Calculated properties

YSc2InN4 (P2/m) by r2SCAN+rVV10 => CBM effective mass 0.33 m₀
Sc3Cu3SeS5 (P31m) by GGA-PBEsol => CBM effective mass 0.70 m₀
SrCaNi4F12 (C2/m) by BLYP (remark: doubtful) => CBM effective mass 5.19 m₀
Hg3Mg6Se4S2Te3 (Cm) by AK13 => CBM effective mass 0.27 m₀
Cd2Si2SbAs3 (C2) by GGA-PBEsol => CBM effective mass 0.04 m₀
AgTl2CrCl6 (C2/m) by r2SCAN meta-GGA (remark: doubtful) => CBM effective mass 0.78 m₀
YLuW2N6 (C2/c) by GGA-PBEsol => CBM effective mass 1.30 m₀
In3Al3SeSTe4 (Cm) by r2SCAN+D3(BJ) => CBM effective mass 0.44 m₀
CsHg2GaTe4 (I222) by HSE06 hybrid DFT => CBM effective mass 0.25 m₀
Cd3ZnS2Te2 (P3m1) by r2SCAN meta-GGA => CBM effective mass 0.13 m₀
PbSn3S4 (Pm) by GLLB-SC => CBM effective mass 0.23 m₀
Sb2Se3 (P21/c) by TM => CBM effective mass 0.28 m₀; vs measured: Sb2Se3 (Pnma): electron mass = 2.2 m_e